{"compound": "(10-10)-oriented Ni3Sn surface", "space_group": "P6_3/mmc", "system": "9.1 Å film", "method": "r2SCAN meta-GGA", "work function Φ [eV]": 4.49}
{"compound": "(111)-oriented In2Rh surface", "space_group": "Fm-3m", "system": "10.9 Å film", "method": "r2SCAN+SOC", "work function Φ [eV]": 4.12}
{"compound": "V11Cr", "space_group": "Cmmm", "system": "(010) surface, 18.8 Å film", "method": "DFT (PBEsol)", "work function Φ [eV]": 4.89}
{"compound": "Ir2Co5", "space_group": "R-3m", "system": "(11-20) surface, 3.9 Å film", "method": "DFT (PBEsol)", "work function Φ [eV]": 4.66}
{"compound": "CaYPt2", "system": "(110) film, about 10 Å thick (on the ordered crystal's own axes), with Cd for the outermost Ca", "method": "r2SCAN meta-GGA", "work function Φ [eV]": 3.67}
{"compound": "SrLa2Cu6", "system": "(10-10) film, about 13 Å thick ({11-20} on the underlying hexagonal axes)", "method": "HSE06 hybrid DFT", "work function Φ [eV]": 3.13}
{"compound": "(110)-oriented AuCuSn surface", "space_group": "F-43m", "system": "6.4 Å film", "method": "r2SCAN meta-GGA", "work function Φ [eV]": 4.49}
{"compound": "(110)-oriented GaNi2Sc3 surface", "space_group": "P4/mmm", "system": "11.2 Å film", "method": "DFT (PBEsol)", "work function Φ [eV]": 3.67}
{"compound": "(100)-oriented orthorhombic iron disulfide surface", "system": "11.0 Å film", "method": "rSCAN", "remark": "doubtful", "work function Φ [eV]": 4.81}
{"compound": "Hf4NbS10", "space_group": "C2/m", "system": "nanosheet, 1 layer", "method": "r2SCAN+D3(BJ)", "work function Φ [eV]": 5.47}
{"compound": "(101)-oriented dichromium boride surface", "space_group": "I4/mcm", "system": "11.4 Å film", "method": "DFT-LDA", "work function Φ [eV]": 4.61, "expt.": "Cr2B (phase not stated): work function 2.46 eV (thermionic emission)"}
{"compound": "ZrIn3", "system": "(100) film, about 11 Å thick, with Pb for the outermost In", "method": "DFT (PBEsol)", "work function Φ [eV]": 3.87}
{"compound": "(001)-oriented rock-salt neodymium phosphide surface", "system": "11.5 Å film", "method": "DFT (PBEsol)", "remark": "doubtful: the run may have ended in a false, metastable or unconverged electronic or spin state", "work function Φ [eV]": 3.83}
{"compound": "(10-10)-oriented Cu2Mg3PdY3 surface", "space_group": "P-62m", "system": "6.4 Å film", "method": "v2-sregTM", "work function Φ [eV]": 3.11}
{"compound": "SeZr3", "system": "film with its surfaces parallel to the (110) planes, about 8 Å thick, with Hf for the outermost Zr", "method": "BLYP", "work function Φ [eV]": 2.72}
{"compound": "ordered Hf0.5Ti0.5SeTe", "space_group": "Cm", "system": "nanosheet, 2 layers", "method": "r2SCAN+D3(BJ)", "work function Φ [eV]": 5.09}
{"compound": "(001)-oriented ullmannite-type BiIrTe surface", "system": "9.8 Å film", "method": "DFT (PBEsol)", "remark": "doubtful", "work function Φ [eV]": 4.54}
{"compound": "Mg8Au3Sn2", "space_group": "Cmmm", "system": "(010) surface, 13.7 Å film", "method": "TM", "work function Φ [eV]": 4.39}
{"compound": "(11-20)-oriented Al4CoIrRh2 surface", "space_group": "R-3m", "system": "10.4 Å film", "method": "r2SCAN meta-GGA", "work function Φ [eV]": 5.03}
{"compound": "NbPd", "system": "film with its surfaces parallel to the (100) planes, about 9 Å thick (on the ordered crystal's own axes)", "method": "DFT (PBEsol)", "work function Φ [eV]": 4.52}
{"compound": "(110)-oriented Mo2Ta surface", "space_group": "P4/mmm", "system": "9.0 Å film", "method": "vdW-DF3-opt1", "work function Φ [eV]": 4.71}
{"compound": "Ag4ZnIn2", "space_group": "C2/m", "system": "(100) surface, 5.8 Å film", "method": "DFT (PBEsol)", "work function Φ [eV]": 4.22}
{"compound": "(10-10)-oriented LaNiP2Sc surface", "space_group": "P6_3mc", "system": "6.9 Å film", "method": "r2SCAN+rVV10", "work function Φ [eV]": 3.34}
{"compound": "(110)-oriented Ba8Ca surface", "space_group": "I4/mmm", "system": "9.0 Å film", "method": "HISS", "work function Φ [eV]": 2.29}
{"compound": "MoPd3Pt3", "system": "film with its surfaces parallel to the (0001) planes, about 9 Å thick (on the ordered crystal's own axes)", "method": "DFT (PBEsol)", "work function Φ [eV]": 5.31}
{"compound": "(10-11)-oriented Nb2Ni6Ta5 surface", "space_group": "R-3m", "system": "4.2 Å film", "method": "DFT (PBEsol)", "work function Φ [eV]": 4.36}
{"compound": "TaWMo2C4", "space_group": "P3m1", "system": "(11-20) surface, 5.8 Å film", "method": "r2SCAN+SOC", "work function Φ [eV]": 4.26}
{"compound": "CaIrSn", "system": "film with its surfaces parallel to the (100) planes, about 11 Å thick (on the ordered crystal's own axes), with Sr for the outermost Ca", "method": "rMS-RPBEl", "work function Φ [eV]": 2.81}
{"compound": "Co4Ni", "space_group": "Immm", "system": "(001) surface, 6.1 Å film", "method": "GAM", "work function Φ [eV]": 4.22}
{"compound": "(110)-oriented ordered Sr2.5Ca0.5Zn2 surface", "space_group": "P4/mmm", "system": "5.4 Å film", "method": "r2SCAN+D3(BJ)-ATM", "work function Φ [eV]": 2.66}
{"compound": "(11-20)-oriented CuGa4Ir2Sr surface", "space_group": "R-3m", "system": "10.6 Å film", "method": "DFT (PBEsol)", "work function Φ [eV]": 4.14}
{"compound": "(001)-oriented AlIn2 surface", "space_group": "C2/c", "system": "13.3 Å film", "method": "r2SCAN+D3(BJ)-ATM+SOC", "work function Φ [eV]": 4.01}